Formula; Space group; System; Functional; Remark; Result
wurtzite Ga₀.₇₅Sc₀.₂₅N alloyed with B at 8.33% of the cation sites; -; unstressed, disorder represented by a single Ga₃₂Sc₁₂B₄N₄₈ quasirandom cell; PBEsol; not checked against measurements; electromechanical coupling kt² 7.4 %
SiH2(NHtBu)2 adsorbed on hydroxylated α-Al2O3(0001), with 15.3 bridging OH per nm²; -; adsorbed as the whole molecule, 0.73 per square nanometre; HSE06-D3//r²SCAN+rVV10; not checked against measurements; adsorption energy (negative if bound) -1.13 eV
freestanding (101̄0)-oriented film of wurtzite GaN (P63mc, 6 cation layers thick); -; 2×1 surface unit cell, area 33 Å², NH₃ adsorbed on both sides, 1 on each; r²SCAN+rVV10; not checked against measurements; "effective coordination number in cation layer 1 (counted from the surface, mean of both faces) 3.7; effective coordination number in cation layer 2 (counted from the surface, mean of both faces) 4.0; effective coordination number in cation layer 3 (counted from the surface, mean of both faces) 4.0"
TiSi₂ (titanium disilicide); Fddd, #70; Zr replacing Ti, lattice parameters ordered a < b < c; RPBE; not checked against measurements; "formation energy relative to that of Zr's most stable site (extreme Ti-rich limit, where a native defect costs no energy) 0.00 eV; formation energy relative to that of Zr's most stable site (extreme Si-rich limit, where a native defect costs no energy) 0.00 eV; formation energy relative to that of Zr's most stable site (chemical potentials midway between their two extremes) 0.00 eV"
*HCOOH → *COOH + *H on Mo(110) predosed with chlorine to 8.9 atoms nm⁻²; -; cell cross-section 1.12 nm^2; optB88-vdW//rev-vdW-DF2; "the same calculation in rev-vdW-DF2 missed its lab check on clean surfaces' barriers; the layer rearranges into a higher form than its reference, and a lower one may exist"; "activation barrier from the adsorbed reactant 1.36 eV; reverse activation barrier from the separately adsorbed products 1.01 eV; energy of the transition state relative to the gas-phase reactant 1.04 eV"
Na + Ca system (two neutral atoms in free space); -; lowest potential curve found, separated-atom asymptote set to zero; scalar-relativistic MP2; not checked against measurements; "interaction energy (0.125 Å apart) 11010.7 eV; interaction energy (0.15 Å apart) 8048.7 eV; interaction energy (0.2 Å apart) 4655.7 eV; interaction energy (0.25 Å apart) 2918.0 eV; interaction energy (0.3 Å apart) 1961.5 eV; interaction energy (0.35 Å apart) 1400.6 eV"
gas-phase dissociative ionization e⁻ + In(vinyl)3 → In(vinyl)2⁺ + C2H3 + 2 e⁻; -; -; B2GP-PLYP-D3(BJ)//ωB97X-D3(BJ); not checked against measurements; thermochemical threshold energy at 0 K 8.99 eV
amorphous In-Ga-Zn oxide (In:Ga:Zn = 2:3:1); -; Ga atom (bonded to 4 O at 1.78 to 1.92 Å), defect-free, quenched sample 1; r²SCAN with semicore states; "such values missed their lab check; a learned potential made the glass"; quadrupole coupling C_Q of ⁷¹Ga 24.9 MHz